First-principles data

DFT-r2SCAN predicts that interstitial Ag in MgO [Fm-3m] has a QTAIM charge of the Ag atom with the defect in the +3 charge state of 0.83 e, a QTAIM charge of the Ag atom with the defect in the +2 charge state of 0.59 e, a QTAIM charge of the Ag atom with the defect in the +1 charge state of 0.23 e, a QTAIM charge of the Ag atom with the defect in the 0 charge state of -0.19 e and a QTAIM charge of the Ag atom with the defect in the -1 charge state of -0.60 e.
r²SCAN+rVV10 gives the Ag interstitial (Agᵢ) in alpha-germanium(II) telluride [#160] a QTAIM charge of the Ag atom with the defect in the +1 charge state of 0.10 e and a QTAIM charge of the Ag atom with the defect in the -1 charge state of 0.03 e.
DFT-r2SCAN predicts that the Ag interstitial (Agᵢ) in disilicon dinitride oxide (Si₂ON₂) [#36] (remark: this charge state isn't settled) has a QTAIM charge of the Ag atom with the defect in the -2 charge state of -0.15 e and a QTAIM charge of the Ag atom with the defect in the -3 charge state of -0.36 e.
DFT-r2SCAN gives the Ag interstitial (Agᵢ) in zirconium(IV) oxide (ZrO₂) [#29] (remark: this charge state isn't settled) a QTAIM charge of the Ag atom with the defect in the -3 charge state of -0.24 e.
r²SCAN+rVV10 gives an Ag-for-B substitution (AgB) in h-boron nitride a QTAIM charge of the Ag atom with the defect in the -2 charge state of 0.54 e.
DFT-r2SCAN predicts that Ag on a lattice site (AgSi) in diamond cubic elemental silicon (remark: may be far off, from a poor partition) has a QTAIM charge of the Ag atom with the defect in the +1 charge state of -0.44 e and a QTAIM charge of the Ag atom with the defect in the 0 charge state of -0.53 e.